Simulation summary

At the PBEsol on HSE06 geometries level, the O_i–Si_C pair in 4H-SiC (4H polytype, charge -1, spin 1/2, on the hexagonal site of C, about Cs symmetry, nucleus: Si with 4 C at 1.88 to 1.89 Å, 4.89 Å from the atom with the most spin) (remark: this charge is never the stable one; the isotropic part lacks core polarization) shows an isotropic hyperfine constant a(²⁹Si) of -28.3 MHz and an anisotropic HF interaction constant b for ²⁹Si (defined by A∥ = a + 2b) of -2.22 MHz.